HSE06 on r²SCAN geometries gives an In atom (neighbours O at 2.04, 2.06, 2.13, 2.18 and 2.31 Å; nearest metal Ga at 2.92 Å; 4.5 Å from the defect) at an O vacancy (charge +1; the missing O was bonded to 1 In and 3 Zn; nearest metals In at 2.1 Å, Zn at 2.1 Å, Zn at 2.4 Å, Zn at 3.0 Å and Zn at 3.1 Å) in reduced-density amorphous InGaZnO₄ (ρ = 4.75 g cm⁻³) (remark: not checked against measurements; a learned potential made the glass; it may ionize in a larger cell; this method's Ga and In couplings were 30 to 70% too small in two measured radicals; the isotropic part lacks core polarization; this form is never the stable one in HSE06) an isotropic ¹¹⁵In hyperfine coupling of 246 MHz, a principal ¹¹⁵In hyperfine value (smallest in size) of 241 MHz, a principal ¹¹⁵In hyperfine value (middle in size) of 242 MHz and a principal ¹¹⁵In hyperfine value (largest in size) of 254 MHz.